Q: What does DD-RSH-CAM give for Ni_i in rutile titanium dioxide (P4_2/mnm) (remark: a lower state may be missing; less sure for a partly filled d or f shell; this method missed its lab check)?
A: The (4+/3+) CTL above the VBM is 0.33 eV, the (4+/3+) CTL below the CBM is 3.76 eV, the (3+/2+) CTL above the VBM is 1.06 eV, the (3+/2+) CTL below the CBM is 3.03 eV, the (2+/0) CTL above the VBM is 3.65 eV and the (2+/0) CTL below the CBM is 0.44 eV.

Task: estimate the DFT-HSE06 result for interstitial Cr in AlSb (F-43m) (remark: a lower state may be missing; the guest may have taken a host atom's site; spin-orbit coupling matters here, and is left out; less sure for a partly filled d or f shell; this method missed its lab check).
Answer: (+/-) CTL above the VBM 1.55 eV and (+/-) CTL below the CBM 0.20 eV

Task: estimate the DD-RSH-CAM result for interstitial Au in Si2ON2 (Cmc21) (remark: a lower state may be missing; spin-orbit coupling matters here, and is left out; the carriers may be the host's own; less sure for a partly filled d or f shell; the host's gap may be too wide; this method missed its lab check).
Answer: (+/0) CTL above the VBM 4.81 eV, (+/0) CTL below the CBM 3.30 eV, (0/-) CTL above the VBM 5.42 eV and (0/-) CTL below the CBM 2.69 eV

Task: estimate the DFT-r2SCAN result for N on O's site in amorphous Ga-Zn oxide (Ga:Zn = 5:1) (at an O site originally bonded to Ga at 1.83 Å, Ga at 1.86 Å, Ga at 1.93 Å) (remark: a learned potential made the glass; not checked against measurements, and a related check on crystals missed; one site in one model; includes a lasting rearrangement of the glass).
Answer: (+/-) CTL above the VBM 0.93 eV

Q: What does DFT-HSE06 give for Cu_Y in cubic yttrium oxide (Ia-3) (lattice site of multiplicity 8 and Wyckoff letter a, bonded to 6 O, bond lengths averaging 2.28 Å) (remark: less sure for a partly filled d or f shell; the host's gap may be too narrow; this method missed its lab check)?
A: The (0/-) CTL above the VBM is 1.56 eV, the (0/-) CTL below the CBM is 4.10 eV, the (-/2-) CTL above the VBM is 3.35 eV and the (-/2-) CTL below the CBM is 2.31 eV.

Task: estimate the DD-RSH-CAM result for Au on W's site in 2H-WS2 (P63/mmc) (remark: spin-orbit coupling matters here, and is left out; less sure for a partly filled d or f shell; a charge may not be stable; a lower state may be missing).
Answer: (-/2-) CTL above the VBM 1.53 eV and (-/2-) CTL below the CBM 0.09 eV

Q: What does DD-RSH-CAM + a hydrogenic model with r2SCAN's band mass give for Cu_i in zinc-blende cadmium sulfide (remark: a lower state may be missing; less sure for a partly filled d or f shell; this method missed its lab check)?
A: The (+/0) CTL above the VBM is 2.65 eV and the (+/0) CTL below the CBM is 0.03 eV.

Task: estimate the DFT-HSE06 result for As_i in 3R-molybdenum disulfide (R3m) (remark: a lower state may be missing; this method missed its lab check).
Answer: (+/-) CTL above the VBM 0.52 eV and (+/-) CTL below the CBM 0.82 eV

Task: estimate the r2SCAN with HSE06 band edges + a hydrogenic model with r2SCAN's band mass result for P_In in c-indium oxide (24d Wyckoff site with 6 oxygen neighbors, average site–O distance 2.19 Å) (remark: the host's gap may be too narrow).
Answer: (2+/+) CTL above the VBM 2.50 eV, (2+/+) CTL below the CBM 0.10 eV, (+/0) CTL above the VBM 2.58 eV and (+/0) CTL below the CBM 0.03 eV

Q: What does r2SCAN with HSE06 band edges give for interstitial Si in zinc-blende ZnSe (F-43m) (remark: a lower state may be missing; the guest may have taken a host atom's site; an unsure finite-size correction; the host's gap may be too narrow)?
A: The (4+/2+) CTL above the VBM is 0.55 eV and the (4+/2+) CTL below the CBM is 1.87 eV.

Q: What does DFT-HSE06 give for Ga_C in diamond (carbon) (lowest-energy configuration for each charge state)?
A: The (0/-) CTL above the VBM is 1.01 eV, the linear pressure coefficient of ε(0/-1) − E_VBM is 1 meV/GPa and the pressure coefficient of E_C − ε(0/-1) is 5 meV/GPa.

Task: estimate the DD-RSH-CAM result for Hf_Sr in cubic perovskite strontium titanate (remark: spin-orbit coupling matters here, and is left out; less sure for a partly filled d or f shell).
Answer: (2+/+) CTL above the VBM 3.87 eV and (2+/+) CTL below the CBM 0.39 eV

Q: What does DFT-r2SCAN give for O at an interstitial site in low-density amorphous InGaZnO4, ρ = 5.53 g cm⁻³ (at a site where it rests at charge 0 as a peroxide ion, with O bonded to Zn at 1.98 Å, In at 2.17 Å, and O bonded to Ga at 1.99 Å, Zn at 2.05 Å, In at 2.57 Å) (remark: a learned potential made the glass; not checked against measurements, and a related check on crystals missed; one site in one model)?
A: The (0/2-) CTL above the VBM is 0.81 eV.

Task: estimate the r2SCAN+rVV10 + SOC result for W_Mo–H_ad complex in free-standing monolayer 2H-MoSe2 (remark: the same atoms are lower as another defect; such values missed their lab check).
Answer: (+/0) CTL above the VBM 0.61 eV, (+/0) CTL below the CBM 0.85 eV, ε(+1/0) vs. vacuum -4.87 eV, (0/-) CTL above the VBM 1.43 eV, (0/-) CTL below the CBM 0.03 eV and ε(0/-1) vs. vacuum -4.05 eV

Q: What does HISS give for the H_i-F_O associate in baddeleyite-type hafnium oxide (3-fold Hf-coordinated O site, mean distance 2.08 Å, total magnetic moment 0 μB for q = 0 and 1 μB for q = -1) (remark: one charge is never the lowest (negative U); this method missed its lab check)?
A: The (0/-) CTL above the VBM is 6.42 eV and the (0/-) CTL below the CBM is 0.15 eV.

Q: What does rev-vdW-DF2 give for S_N defect in a freestanding h-BN monolayer (remark: such values missed their lab check)?
A: The (+/0) CTL above the VBM is 2.36 eV, the ε(+1/0) vs. vacuum is -3.61 eV, the (0/-) CTL above the VBM is 3.91 eV and the ε(0/-1) vs. vacuum is -2.07 eV.